At the HSE level, pyrochlore calcium pyroantimonate shows a theoretical smallest direct band-gap energy E_g,dir of 1.44 eV.
According to isotropic Eliashberg theory in r²SCAN, Heusler Ni₂ZrGa (Fm3̄m) has an isotropic Eliashberg T_c (r2SCAN) of 9.1 K. Experiment gives it a superconducting temperature of 2.9 K (Heusler, polycrystal).
At the r²SCAN with spin-orbit coupling in second variation level, MnInAs (P4/nmm) shows a r2SCAN m_orb at the site with the largest local moment of 0.014 μB.
According to r²SCAN, Cu₃ScO₃ (P2/c) has an average volume per atom of 12 A^3/atom.
According to r²SCAN+DMFT at 600 K with a fixed double counting, paramagnetic, NbPS (Immm) has a paramagnetic DMFT band gap of 0.0 eV, a DMFT mass enhancement of 1.07, a Sommerfeld coefficient γ per formula unit from DMFT of 3.1 mJ/(mol K²), a maximum root-mean-square z component of the instantaneous local moment in DMFT of 1.65 μB and a largest screened local moment along one axis from paramagnetic DMFT of 0.05 μB. In the lab, NbPS (Immm) shows a band gap of 0 eV (a metal, no gap).
At the r²SCAN level, K₂Na₂VMo₃O₁₂ (P4mm) shows a ΔE_f of -2.3 eV/atom.
According to r²SCAN, Sr₂LaTaO₆ (P2₁) has a shear elastic modulus of 56 GPa and an E of 146 GPa.
At the r²SCAN level, NaRuO₂F₂ (P4̄2₁m) shows a maximal altermagnetic spin-splitting energy of 0.52 eV, an avg. altermagnetic splitting ΔE_avg of 0.159 eV and an energy by which the lowest altermagnetic ordering is favored over its best non-AM competitor of 0.0 meV per magnetic atom.
According to r²SCAN+rVV10, β-TeO2 (Pbca) has a calculated density of 5.80 g/cm^3 and an E_coh per atom of 3.85 eV/atom. As measured, it has a density of 5.9 g/cm³ (orthorhombic, 298 K). As measured, TeO2 (P41212) has a cohesive energy of 3.57 eV per atom (heats of formation).
According to r²SCAN, Li3Co2As2Cl (I4/mmm) (no spin) has a calculated density of 4.48 g/cm^3, an E_coh per atom of 3.48 eV/atom and a DOS at the Fermi level of 0.562 per eV per atom.
According to spin-polarised G0W0@r²SCAN, SrNi2O4 (P-1) (start: r²SCAN) has an energy of the lowest unoccupied d state above the CBM (G0W0 from r2SCAN) of 0.00 eV.
According to r²SCAN+U, Li₄CrNbW₂O₁₂ (P1) has a compression modulus of 135 GPa.
At the r²SCAN level, W₉Si (P4/mbm) shows a net magnetic moment μ of 0.0 μB/atom.
At the r²SCAN level, CaCo₃B₂ (P6/mmm) shows a net magnetic moment μ of 0.0 μB/atom.
At the r²SCAN+U+rVV10 level, FeNbO₂F₄ (C2) shows a net magnetic moment μ of 0.0 μB/atom.
At the r²SCAN level, Ca3RuCu2 (Cmcm) shows an average volume per atom of 24 A^3/atom.